With r²SCAN + spin-orbit coupling, we obtain for BiSbTe2S [No. 160] (remark: The undoped crystal's own electrons and holes change the coefficient by 10 μV/K or more up to 10¹⁸ per cm³ at 300 K, up to 10¹⁹ at 600 K and up to 10²⁰ at 900 K, and the second set's often at heavier doping and lower temperature too. Those values hang on the gap, and on giving electrons and holes the same relaxation time. r2SCAN usually makes a gap too narrow. HSE06 gives these bands a gap of 0.05 eV) a undoped Seebeck coefficient (600 K) of -29 μV/K and a undoped Seebeck coefficient (900 K) of -10 μV/K.

Calculations on RbCu2TaTe4 [No. 40] with r²SCAN + spin-orbit coupling (remark: The undoped crystal's own electrons and holes change the coefficient by 10 μV/K or more up to 10¹⁸ per cm³ at 900 K, and the second set's often at heavier doping and lower temperature too. Those values hang on the gap, and on giving electrons and holes the same relaxation time. r2SCAN usually makes a gap too narrow. HSE06 gives these bands a gap of 1.70 eV) yield a undoped Seebeck coefficient (600 K) of 564 μV/K.

With HSE06 + spin-orbit coupling, we obtain for Nb2Co2GaBi [I-42d] a undoped Seebeck coefficient (600 K) of -95 μV/K and a undoped Seebeck coefficient (900 K) of -234 μV/K.

With r²SCAN + spin-orbit coupling, we obtain for Zr3Al4C6 [No. 166] (remark: The undoped crystal's own electrons and holes change the coefficient by 10 μV/K or more up to 10²¹ per cm³ at 300 K, up to 10²¹ at 600 K and up to 10²¹ at 900 K, and the second set's often at heavier doping and lower temperature too. Those values hang on the overlap, and on giving electrons and holes the same relaxation time. r2SCAN can close a real gap. HSE06 gives these bands no gap) a undoped Seebeck coefficient (a, 600 K) of 4 μV/K, a undoped Seebeck coefficient (c, 600 K) of 1 μV/K and a undoped Seebeck coefficient (c, 900 K) of 9 μV/K.

With r²SCAN + spin-orbit coupling, we obtain for SrInAsO [P63mc] a undoped Seebeck coefficient (600 K) of -560 μV/K.

With HSE06 + spin-orbit coupling, we obtain for tetragonal PdO [P42/mmc] a undoped Seebeck coefficient (a, 600 K) of 344 μV/K, a undoped Seebeck coefficient (a, 900 K) of 249 μV/K, a undoped Seebeck coefficient (c, 600 K) of -397 μV/K and a undoped Seebeck coefficient (c, 900 K) of -316 μV/K.

Calculations on LaAgSb2 [No. 129] with r²SCAN + spin-orbit coupling (remark: The undoped crystal's own electrons and holes change the coefficient by 10 μV/K or more up to 10²¹ per cm³ at 300 K, up to 10²¹ at 600 K and up to 10²¹ at 900 K, and the second set's often at heavier doping and lower temperature too. Those values, of which some even have their sign reversed, hang on the overlap, and on giving electrons and holes the same relaxation time. r2SCAN can close a real gap) yield a undoped Seebeck coefficient (300 K) of -18 μV/K, a undoped Seebeck coefficient (600 K) of -28 μV/K and a undoped Seebeck coefficient (900 K) of -29 μV/K.

With r²SCAN + spin-orbit coupling, we obtain for Ag4Bi2O5 [No. 52] a undoped Seebeck coefficient (900 K) of -590 μV/K.

Calculations on CaBi2 [No. 63] with r²SCAN + spin-orbit coupling (remark: The undoped crystal's own electrons and holes change the coefficient by 10 μV/K or more up to 10²¹ per cm³ at 300 K, up to 10²¹ at 600 K and up to 10²¹ at 900 K, and the second set's often at heavier doping and lower temperature too. Those values, of which some even have their sign reversed, hang on the overlap, and on giving electrons and holes the same relaxation time. r2SCAN can close a real gap) yield a undoped Seebeck coefficient (b, 300 K) of 13 μV/K.

Calculations on Ba8In8O19 [No. 8] with r²SCAN + spin-orbit coupling (remark: The holes are so heavy that they may hop rather than move in bands, which the calculation assumes) yield a undoped Seebeck coefficient (best conducting, 900 K) of -1045 μV/K, a undoped Seebeck coefficient (second, 900 K) of -905 μV/K and a undoped Seebeck coefficient (third, 900 K) of -941 μV/K.

With r²SCAN + spin-orbit coupling, we obtain for Sb4SiTe7 [P-3m1] (remark: The undoped crystal's own electrons and holes change the coefficient by 10 μV/K or more up to 10¹⁸ per cm³ at 300 K, up to 10¹⁹ at 600 K and up to 10²⁰ at 900 K, and the second set's often at heavier doping and lower temperature too. Those values hang on the gap, and on giving electrons and holes the same relaxation time. r2SCAN usually makes a gap too narrow. HSE06 gives these bands a gap of 0.08 eV) a undoped Seebeck coefficient (a, 300 K) of 45 μV/K, a undoped Seebeck coefficient (a, 600 K) of 58 μV/K, a undoped Seebeck coefficient (a, 900 K) of 37 μV/K and a undoped Seebeck coefficient (c, 600 K) of 246 μV/K.

With HSE06 + spin-orbit coupling, we obtain for MgZn4Te5 [No. 156] a undoped Seebeck coefficient (a, 900 K) of -720 μV/K and a undoped Seebeck coefficient (c, 900 K) of -1034 μV/K.